According to HSE06 on r2SCAN geometries, an O atom (bonded to 1 Ga and 2 Zn at 1.81 to 1.95 Å) in amorphous GaZnO_x (Ga/Zn = 5/1) (defect-free, quenched sample 4) (remark: such values missed their lab check; a learned potential made the glass) has a ¹⁷O C_Q of 5.37 MHz. At the LAK on r2SCAN geometries level, an O atom (bonded to 1 In and 2 Ga; 3.03 Å from the defect) at an O vacancy (charge 0; the missing O was bonded to 2 In and 1 Ga; nearest metals In at 1.6 Å, Ga at 1.7 Å, In at 2.6 Å, In at 3.3 Å and In at 3.6 Å) in amorphous InGaO_x (In/Ga = 2/1) (remark: such values missed their lab check; a learned potential made the glass) shows a ¹⁷O C_Q of 5.17 MHz. At the LAK on r2SCAN geometries level, an O atom (bonded to 1 In and 2 Ga; to 2 In and 2 Ga without the defect; 2.82 Å from the defect) at an O vacancy holding two H (charge +2; as one H on metal and a hydroxyl; the missing O was bonded to 1 In and 2 Ga; nearest metals Ga at 1.8 Å, In at 2.2 Å, Ga at 2.5 Å, Ga at 3.4 Å and Ga at 3.8 Å) in amorphous In-Ga-Zn oxide (In:Ga:Zn = 2:3:1) (remark: such values missed their lab check; a learned potential made the glass; the sign means little, as η is near 1) shows a ¹⁷O C_Q of 4.99 MHz. According to r²SCAN, an O atom (bonded to 2 In and 1 Ga; 3.63 Å from the defect) at an O vacancy (charge 0; the missing O was bonded to 1 In and 2 Ga; nearest metals Ga at 1.3 Å, Ga at 1.8 Å, In at 2.4 Å, Ga at 3.3 Å and Ga at 3.6 Å) in amorphous InGaO_x (In/Ga = 1/5) (remark: such values missed their lab check; a learned potential made the glass) has a ¹⁷O C_Q of 6.45 MHz and a η (EFG) of 0.34.